First-principles data

With r²SCAN, we obtain for Nb3WRe (Cmcm) a density of states at the Fermi energy of 0.53 per eV per atom.
Calculations on orthorhombic Sc2Ru5Si3 (Cmc2_1, No. 36) with r²SCAN yield a density of states at the Fermi energy of 0.63 per eV per atom.
With r²SCAN, we obtain for orthorhombic ZrPt2 (Pnma, No. 62) a density of states at the Fermi energy of 0.30 per eV per atom.
With r²SCAN, we obtain for tetragonal Co3Pt (I4/mmm, No. 139) a density of states at the Fermi energy of 0.80 per eV per atom.
With r²SCAN, we obtain for CaGaTeO5 (C2/c) a density of states at the Fermi energy of 0.11 per eV per atom.
Calculations on monoclinic SrPdGe (P2_1/c, No. 14) with r²SCAN yield a density of states at the Fermi energy of 0.25 per eV per atom.
With r²SCAN, we obtain for monoclinic Zr2Ni2P3 (C2/m, No. 12) a density of states at the Fermi energy of 0.36 per eV per atom.
Calculations on orthorhombic V12MnGa3 (Pmmm, No. 47) with r²SCAN yield a density of states at the Fermi energy of 0.88 per eV per atom.
With r²SCAN, we obtain for cubic NiRhCuIn (F-43m, No. 216) a density of states at the Fermi energy of 0.24 per eV per atom.
Calculations on orthorhombic La3Mn2Ga9 (Immm, No. 71) with r²SCAN yield a density of states at the Fermi energy of 0.28 per eV per atom.
Calculations on CaLa2Ni2 (P4/mbm) with r²SCAN yield a density of states at the Fermi energy of 0.90 per eV per atom.
Calculations on Cu3In2Cr4Se12 (C2/m) with r²SCAN yield a density of states at the Fermi energy of 0.52 per eV per atom.
Calculations on tetragonal Sc3Pd4Ga (P4/mmm, No. 123) with r²SCAN yield a density of states at the Fermi energy of 0.54 per eV per atom.
Calculations on orthorhombic La3MgN (Pmmm, No. 47) with r²SCAN+rVV10 yield a density of states at the Fermi energy of 0.98 per eV per atom.
With r²SCAN, we obtain for Mg2Pt5Si (Pbam) a density of states at the Fermi energy of 0.14 per eV per atom.
Calculations on TaNi14Sn (P4/mmm) with r²SCAN yield a density of states at the Fermi energy of 1.07 per eV per atom.
With r²SCAN, we obtain for rhombohedral Mg2ZrNi9 (R-3m, No. 166) a density of states at the Fermi energy of 0.75 per eV per atom.
Calculations on orthorhombic Ni2RuS4 (Imma, No. 74) with r²SCAN yield a density of states at the Fermi energy of 0.53 per eV per atom.
Calculations on orthorhombic Sr2CuS3 (Immm, No. 71) with r²SCAN yield a density of states at the Fermi energy of 0.11 per eV per atom.
With r²SCAN, we obtain for cubic Ti3SnO (Pm-3m, No. 221) a density of states at the Fermi energy of 0.74 per eV per atom.
With r²SCAN, we obtain for monoclinic Y3Ni3Ge (C2/m, No. 12) a density of states at the Fermi energy of 0.68 per eV per atom.
Calculations on cubic InCr4S8 (F-43m, No. 216) with r²SCAN yield a density of states at the Fermi energy of 0.76 per eV per atom.
Calculations on NiCu4Al5 (C2/m) with r²SCAN yield a density of states at the Fermi energy of 0.23 per eV per atom.
With r²SCAN, we obtain for tetragonal HfTiRuRh (P4mm, No. 99) a density of states at the Fermi energy of 0.67 per eV per atom.